A (11-20) slab of Y₄AgHg₂In (R-3m) (7.8-Å-thick slab) was studied in DFT-LDA, where its DOS within ~0.2 eV of EF equals 1.106 states/eV per atom. Within PBE+D4, B₂SbP (P-4m2) is found to have an average volume per atom of 14 A^3/atom. Within DFT (r2SCAN), a 2D form of ordered MoS₁.₅Se₀.₅ is found to have a unit-cell edge length a of 3.217 angstrom, a b of 11.13 angstrom, a mean nearest-neighbor separation of 2.423 angstrom, a distance between the outermost atomic planes of 3.468 angstrom and an average distance from Se to its 3 nearest neighbors of 2.532 angstrom. A (100) slab of ordered PtGe₀.₅Si₀.₅ (Pmn2₁) (7.3-Å-thick slab) was studied in WC, where its work function Φ equals 4.8 eV. A neutral iron-site vacancy (site 1 of 2) in MnFe₃F₈ (Cmmm) (simulation box of 24 atoms) was studied in DFT (PBEsol) (remark: not the ground state), where its mean radial shift ⟨Δr⟩ of the defect's first neighbours (negative if inward) equals 0.203 angstrom and its maximum host-atom displacement equals 0.300 angstrom. Within DFT (PBE), HfSiO₄ (Cmmm) is found to have a calculated energy band gap of 1.9 eV. In experiments on HfSiO4 (amorphous), the band gap is 6.0 eV. Within DFT (PBE), TaVC (P3m1) is found to have a unit-cell edge length a of 3.023 angstrom and a c-axis length of 4.740 angstrom. Within PET-OMAD-S (machine-learned potential), In5GaP6 (P31m) is found to have an E_form of -0.2 eV atom⁻¹.